CH3NH2 adsorbed on Si-terminated TiSi(210) (axes b < c < a) | rev-vdW-DF2 | shortest adsorbate-to-substrate N–Ti bond distance 2.25 Å | adsorbate C–H bond length 1.10 Å | adsorbate C–N bond length 1.48 Å | adsorbate N–H bond length 1.02 Å
aniline adsorbed on chlorinated rutile TiO2(110), with 2.6 terminal Cl and 2.6 bridging Cl per nm², coverage 0.87 per nm², intact | r2SCAN+rVV10 | shortest N(adsorbate)-Ti(surface) bond length 2.23 Å | shortest H···Cl hydrogen-bond distance (adsorbate N-H donor) 2.19 Å | maximum adsorption-induced C–N bond length change 0.044 Å | maximum adsorption-induced N–H bond length change 0.018 Å
HNMe2 adsorbed on bare C54-TiSi2(001), associative (non-dissociative) adsorption at 0.64 nm⁻² | r2SCAN+rVV10 (remark: the thin slab distorts; the surface is metastable, as it has a lower form) | shortest N(adsorbate)-Ti(surface) bond length 2.29 Å | maximum adsorption-induced C–N bond length change 0.025 Å
benzotriazole adsorbed on TiN(111), with a full layer of O in the places of the next N, associative (non-dissociative) adsorption at 1.08 nm⁻² | rev-vdW-DF2 (remark: an idealized termination; a bond of the surface opens) | shortest N(adsorbate)-Ti(surface) bond length 2.17 Å
SiH(NMe2)3 adsorbed on bare Ti(0001), associative (non-dissociative) adsorption at 0.84 nm⁻² | vdW-DF2 (remark: at best metastable, as a reacted form is lower in r2SCAN+rVV10) | shortest N(adsorbate)-Ti(surface) bond length 2.41 Å
SiClN(CH₃)₂ on Si/Ti-terminated Ti₅Si₃(0001) | rev-vdW-DF2 (remark: the program warned about an electronic state; some starts fell apart, so it may be short-lived) | shortest adsorbate-to-substrate N–Ti bond distance 2.25 Å | shortest adsorbate-to-substrate Si–Ti bond distance 2.44 Å | shortest adsorbate-to-substrate Cl–Ti bond distance 2.50 Å | maximum C-N bond length within the adsorbate 1.49 Å | adsorbate N–Si bond length 1.85 Å | adsorbate Si–Cl bond length 2.26 Å